When intermetallic Nb₂MoZn (P4/mmm, #123) (-2.25% strain applied along the [110] axis) is calculated with DFT (PBEsol) (remark: without LO-TO splitting), the highest optical phonon frequency at Γ is 256 1/cm. When Zn₄OTe₃ (P-43m, #215) (under biaxial strain of +3% in the (001) plane, other dimensions fixed) is calculated with DFT (PBEsol) (remark: without LO-TO splitting), the highest optical phonon frequency at Γ is 302 1/cm.